Computed values

| Formula | Symmetry | System | Method | Remark | Result |
|---|---|---|---|---|---|
| amorphous InGaZnO4 with 6.9 OH/nm² | - | band of the Si-H stretch of SiH2 bonded to two O (2 modes per cell) at the reacting site after the step O-SiH2(NHtBu)* + H2O → O-SiH2(OH)* + tBuNH2 (earlier: SiH2(NHtBu)2 binds at O-H and loses NHtBu as tBuNH2), simulation cell of 1.2 nm² | r²SCAN+rVV10 | such values missed their lab check in r2SCAN+rVV10; one small patch, and a learned potential made the glass; the product may have lower forms | harmonic wavenumber of the band's lowest mode 2213 cm-1; harmonic wavenumber of the band's highest mode 2240 cm-1; harmonic wavenumber (as seen by a field normal to the surface) 2216 cm-1; harmonic wavenumber (as seen by a field parallel to the surface) 2223 cm-1 |
| a-Ga-Zn-O (cation ratio Ga:Zn = 1:2) | - | O atom (bonded to 1 Ga and 3 Zn; 2.69 Å from the defect) at interstitial H (charge -1; as H on metal; nearest metals Zn at 1.6 Å, Zn at 2.0 Å, Zn at 2.4 Å, Ga at 2.5 Å and Ga at 2.9 Å) | r2SCAN meta-GGA | not checked against measurements; a learned potential made the glass; usually not the lowest form at this charge; includes a lasting rearrangement of the glass; without the cell's charged background, about 0.2 eV higher per unit of positive charge; with the core hole its sign may differ | initial-state O 1s binding-energy shift (relative to its element's mean in the defect-free film) -0.58 eV; initial-state O 1s binding-energy shift (relative to the same atom without the defect) -0.07 eV |
| ordered Hf0.5Zr0.5O2 | No. 7 | La_Zr–Ta_Hf complex, polar orthorhombic phase, Hf and Zr in alternate (001) planes, charge +1, spin 1/2, about C1 symmetry, nucleus: La with 8 O at 2.29 to 2.88 Å, part of the defect, 2.32 Å from the atom with the most spin | DD-PBE0 on HSE06 geometries | a lower, rearranged state exists; the isotropic part lacks core polarization | isotropic ¹³⁹La hyperfine coupling a 120 MHz; axial ¹³⁹La hyperfine coupling b (A∥ = a + 2b) 47.0 MHz |
| hydroxylated α-Al2O3(0001) (15.3 bridging OH nm⁻²) | - | reaction O-H* + O-Ta(NtBu)(NEt2)2* → (O)2Ta(NtBu)(NEt2)* + HNEt2 (later ligand exchange; following O-H* + Ta(NtBu)(NEt2)3 → O-Ta(NtBu)(NEt2)2* + HNEt2; the grafted Ta is bonded to one O and two OH of the surface), simulation cell of area 1.37 nm² | HSE06-D3(BJ)//r²SCAN+rVV10 | - | computed gap of the thin slab with its surface states (before the step) 4.30 eV; highest occupied level of the slab (before the step, relative to vacuum) -5.22 eV; lowest unoccupied level of the slab (before the step, relative to vacuum) -0.91 eV; computed gap of the thin slab with its surface states (at the transition state) 4.60 eV; computed gap of the thin slab with its surface states (after the step, with any gaseous product gone) 4.52 eV; highest occupied level of the slab (after the step, with any gaseous product gone, relative to vacuum) -5.56 eV |